[r2SCAN] NaMoSbO5 (P21/c): me* = 4.80 mₑ
[r2SCAN+rVV10] Ta9NbSeS3 (No. 99): density of states at the Fermi level with spin-orbit coupling = 0.46 per eV per atom
[r2SCAN+rVV10] RbTl2NpCl6 (No. 146): Np spin moment magnitude (with SOC) = 3.54 μB, total spin magnetization with SOC = 3.88 μB per formula unit
[r2SCAN] Fe6ZnInN2 (R-3m): occupation n_5p per In atom = 2.8, band center ε_5p − EF of occupied In states = -3.83 eV, occupation n_2p per N atom = 4.3, band center ε_2p − EF of occupied N states = -6.94 eV
[r2SCAN] Nb3InC (No. 63): single-crystal elastic constant C44 = 48.0 GPa, single-crystal elastic constant C55 = 70.3 GPa, single-crystal elastic constant C66 = 112 GPa
[r2SCAN+rVV10] C10H22N4O10 (C2): G = 7.4 GPa, modulus of elasticity in tension = 20.6 GPa, lateral contraction ratio ν = 0.39, ρ = 1.53 g/cm³, bulk modulus = 29.9 GPa, universal anisotropy = 5.9
[r2SCAN] Ta2PtAl3 (No. 166): bulk modulus K = 194 GPa
[r2SCAN] Cu4Au3Zn2 (P-1): V/N = 14 A^3/atom
[r2SCAN] LaTeF (No. 194): single-crystal elastic constant C11 = 133 GPa, single-crystal elastic constant C12 = 62.1 GPa, single-crystal elastic constant C13 = 39.7 GPa, single-crystal elastic constant C33 = 113 GPa, single-crystal elastic constant C44 = 43.3 GPa
[r2SCAN] PrCuS2 (P21/c): G = 41.0 GPa, modulus of elasticity in tension = 105 GPa, lateral contraction ratio ν = 0.28, ρ = 5.49 g/cm³, bulk modulus = 77.3 GPa, universal anisotropy = 0.32
[r2SCAN] Au2GeBi (No. 59): N(EF) = 0.36 per eV per atom
[r2SCAN+SOC] BaLaGaO4 (No. 19): SOC-induced valence-band spin splitting = 34 meV, k-linear spin-splitting coefficient of the valence band = 0.17 eV Å, spin splitting of the conduction band = 0.00 meV
[r2SCAN] TiNbCAs (No. 186): product of resistivity and electron mean free path along the least favourable axis = 35.7 ×10⁻¹⁶ Ω m²
[HSE06] SrHfF6 (No. 67): calculated Eg^dir = 9.64 eV, calculated fundamental gap including spin–orbit effects = 9.60 eV, calculated spin-orbit-corrected direct band-gap energy = 9.60 eV
[r2SCAN+U] BaSr6Bi3Fe3O16 (No. 107): shortest Fe–O distance = 1.91 Å, shortest Bi–O distance = 2.00 Å, shortest Sr–O distance = 2.49 Å, shortest Ba–O distance = 2.62 Å
[r2SCAN+U] Mg2NiWO6 (No. 14): Ni spin moment magnitude (with SOC) = 1.68 μB
[r2SCAN] TaRhIrGa (No. 119): mean net atomic charge of Ta from Bader analysis = 1.56 e, mean net atomic charge of Rh from Bader analysis = -0.71 e, mean net atomic charge of Ir from Bader analysis = -1.25 e, mean net atomic charge of Ga from Bader analysis = 0.39 e
[r2SCAN+rVV10] BaAg2SiTe4 (No. 23): EFG Vzz (Ag) = -12.1 ×10²¹ V/m², electric field gradient asymmetry η at the silver nucleus = 0.34, EFG Vzz (Ba) = -2.21 ×10²¹ V/m², electric field gradient asymmetry η at the barium nucleus = 0.17, magnitude of the Ba quadrupole coupling constant = 12.6 MHz, highest NQR transition frequency for Ba = 6.33 MHz
[r2SCAN] Nb8RhSi2Sb4 (I-42m): occupation n_4d per Nb atom = 4.4, band center ε_4d − EF of occupied Nb states = -2.67 eV, occupation n_4d per Rh atom = 8.5, band center ε_4d − EF of occupied Rh states = -2.65 eV, occupation n_3p per Si atom = 2.7, band center ε_3p − EF of occupied Si states = -4.50 eV
[r2SCAN+rVV10] Na2Mg2(C2O4)3·2H2O (No. 14): VB1–VB2 splitting = 0.00 eV
[r2SCAN] La2IrPd3Sb4 (No. 115): V/N = 23 A^3/atom
[r2SCAN] Ca3Pd4In7 (No. 12): bare intraband plasma frequency ħω_p = 4.08 eV, minimum unscreened plasma energy over polarizations = 3.44 eV, lowest plasmon excitation energy = 11.26 eV, −ε1/ε2 at 633 nm = 0.88, αs (opaque sample) = 30 %, T_lum (film thickness 10 nm) = 29 %
[r2SCAN] BaSr2Au6 (No. 191): ⟨V_Bader⟩(Ba) = 25.0 Å³, ⟨V_Bader⟩(Sr) = 19.5 Å³, ⟨V_Bader⟩(Au) = 29.1 Å³
[r2SCAN+SOC] cesium strontium fluoride (CsSrF3) (No. 167): SOC-induced valence-band spin splitting = 0.00 meV, k-linear spin-splitting coefficient of the valence band = 0.00 eV Å, spin splitting of the conduction band = 0.00 meV, linear spin-splitting coefficient of the conduction band = 0.00 eV Å